DFT results

| Formula | Space group | Case | Theory | Minimum interatomic distance r_min for F-F pairs [angstrom] | Minimum F–N nearest-neighbor distance [angstrom] | Minimum F–Ti nearest-neighbor distance [angstrom] | Minimum interatomic distance r_min for N-N pairs [angstrom] | Minimum N–Ti nearest-neighbor distance [angstrom] | Minimum interatomic distance r_min for Ti-Ti pairs [angstrom] |
|---|---|---|---|---|---|---|---|---|---|
| TiN (titanium(III) nitride) | Fm-3m, No. 225 | randomly distributed substitutional F on N sites, 12.0 defects per 100 lattice sites, i.e. 24% of the N sublattice | PBEsol | 2.12 | 2.32 | 1.93 | 2.81 | 1.90 | 2.47 |